Crystal & Space group & Theory & Result \\
\hline
KMnP & P4/nmm & r2SCAN+rVV10 & theoretical band gap 1.21 eV \\
CeFeRh6 & P4/mmm & r²SCAN & ΔH$_{f}$ -0.34 eV/atom \\
indium telluride chloride (InTeCl) & P2$_{1}$/c, monoclinic & r2SCAN+rVV10 & magnetic moment 0.00 μB/atom \\
TaOsBe & P$\bar{6}$2m, hexagonal & r²SCAN & mass density 14.91 g/cm3; atomisation energy per atom 6.80 eV/atom; DOS at E$_{F}$ 0.969 per eV per atom \\
KBe4P3 & P4/mmm & r2SCAN+rVV10 & ΔH$_{f}$ -0.48 eV/atom \\
CsRu(PO$_{4}$)$_{2}$ & P$\bar{3}$, trigonal & r2SCANh & highest magnetic moment on any atom 1.57 Bohr magnetons; saturation magnetization 0.00 T; energy advantage of parallel spin alignment over the best alternative arrangement -23 meV per magnetic atom \\
FeCo5Si2 & P4/mmm & r²SCAN & magnetic moment 1.21 μB/atom \\
Sc$_{3}$OsC$_{4}$ & Immm, orthorhombic & GGA-PBE & ΔH$_{f}$ -0.44 eV/atom \\
Cs2LiLuSb2 & P-4m2 & r²SCAN & magnetic moment 0.00 μB/atom \\
Cs5Cd3Tl10 & Amm2 & r2SCAN+rVV10 & average volume per atom 37.3 Å³ per atom \\
double perovskite La2ZnIrO6 & - & r²SCAN & theoretical E$_{g}$^dir 0.22 eV \\
C$_{28}$P$_{10}$OCl$_{6}$ & P3, trigonal & r2SCAN+rVV10 & magnetic moment 0.00 μB/atom \\